DFT results

monoclinic Rb₂BaCd₂Se₃S (space group No. 8) was studied in TPSSh, where its calculated band gap equals 2.22 eV.
Within AM05, the (112̄0) face of rhombohedral Co₂NiAl₄ (space group No. 160) (d_slab = 5.4 Å) is found to have a calculated band gap of 0.00 eV.
Within HSE12s+SOC, the (010) face of monoclinic Y₃Ag₂Si₄ (space group No. 12) (d_slab = 8.4 Å) is found to have a calculated band gap of 0.00 eV.
The (001) face of orthorhombic ZrRh₈Sb₂ (space group No. 71) (d_slab = 18.2 Å) was studied in HSEsol, where its calculated band gap equals 0.00 eV.
Within DFT (LDA), the (110) face of tetragonal ZrTiPd₂ (space group No. 123) (d_slab = 6.5 Å) is found to have a calculated band gap of 0.00 eV.
The (010) face of monoclinic Ag₂SiTe₃ (space group No. 14) (d_slab = 10.9 Å) was studied in EV93, where its calculated band gap equals 0.95 eV.
Within r2SCAN+D3(BJ)-ATM, orthorhombic TiRu₃P₂ (space group No. 26) is found to have a calculated band gap of 0.00 eV.
orthorhombic Nb₅W₃ (space group No. 65) was studied in DFT-HSE06, where its calculated band gap equals 0.00 eV.